DFT results

* RuC4O4F6 (space group P-1, No. 2): r2SCAN+rVV10 net magnetic moment 0.07 μB/atom
* LaFe4B4 (space group P42/n, No. 86): r²SCAN net magnetic moment 0.00 μB/atom
* KNiOs2O8 (space group C2/m, No. 12): r2SCAN+U net magnetic moment 0.00 μB/atom
* EuRhGeH (space group P4/nmm): r²SCAN net magnetic moment 1.71 μB/atom
* MnFePt2 (space group Cmmm, No. 65): r²SCAN net magnetic moment 0.00 μB/atom
* V2Mn4Zn3C3 (space group C2/c, No. 15): r²SCAN net magnetic moment 0.00 μB/atom
* BiNpBr6 (space group C2/m): r2SCAN+rVV10 net magnetic moment 0.50 μB/atom
* RbNaCuBr4 (space group P-1, No. 2): r2SCAN+U+rVV10 net magnetic moment 0.00 μB/atom
* CsMnBr2Cl (space group P4/mmm): r2SCAN+U+rVV10 net magnetic moment 0.00 μB/atom
* Na2CuZnF6 (space group P21/c): r²SCAN net magnetic moment 0.10 μB/atom
* EuRuSn3 (space group Pm-3n): r²SCAN net magnetic moment 1.34 μB/atom
* Sr2Fe(PO4)3 (space group C2/c, No. 15): r2SCAN+U net magnetic moment 0.00 μB/atom
* HfNi8 (space group I4/mmm, No. 139): r²SCAN net magnetic moment 0.38 μB/atom
* Re3Fe2 (space group P4132): r²SCAN net magnetic moment 0.76 μB/atom
* Cs4Rb2ZnFeO5 (space group Cm, No. 8): r2SCAN+U net magnetic moment 0.00 μB/atom
* Rb2CeNpO6 (space group Fm-3m, No. 225): r²SCAN net magnetic moment 0.00 μB/atom